Computed values

HSE gives AuTaTe5 (space group Cmcm) a theoretical electronic band gap Eg with SOC included of 0.00 eV.

r²SCAN predicts that Mg4Sn5 (space group I4/mmm) has a theoretical electronic band gap Eg with SOC included of 0.00 eV.

r²SCAN gives Ti4IrN2 (space group Cmcm) a theoretical electronic band gap Eg with SOC included of 0.00 eV.

HSE gives LiTaTe3O12 (space group P1) a theoretical electronic band gap Eg with SOC included of 3.50 eV.